Simulation summary

We ran HSE06 hybrid DFT on mercury at the zinc position (site 6 of 8) in Zn8S5Te3 in P3m1, No. 156 (sublattice concentration 1/32) and found that its calculated largest gap near EF is 1.018 eV and its calculated energy separation between the highest filled and lowest empty states is 1.018 eV.
When iodine at the selenium position (site 6 of 8) in HfZrTa2Se8 in Cm, No. 8 (sublattice concentration 1/16) is calculated with r2SCAN+rVV10, the substitutional energy is 0.25 eV.